DFT results

| Crystal | Space group | System | Functional | Remark | Result | measured |
|---|---|---|---|---|---|---|
| CoCs2Se2 | No. 72 | +1.6% biaxial strain in the (100) plane | GGA-PBEsol | not the ground state | length of lattice vector a 7.225 Å; cell length b 14.35 Å; lattice parameter c 6.563 Å; mass density 4.710 g cm⁻³; mean nearest-neighbour (NN) spacing 2.871 Å; minimum first-shell coordination distance d_min of Co 2.409 Å | - |
| CuCrTiSe4 | Ima2 | - | GGA-PBEsol | - | mass density 5.766 g cm⁻³; mean nearest-neighbour (NN) spacing 2.382 Å; length of lattice vector a 7.434 Å; cell length b 10.31 Å; lattice parameter c 7.205 Å; average of the 4 shortest interatomic distances from the Se site 2.484 Å | CuCrTiSe4 (spinel, Fd-3m): density 5.575 g/cm³ (X-ray density) |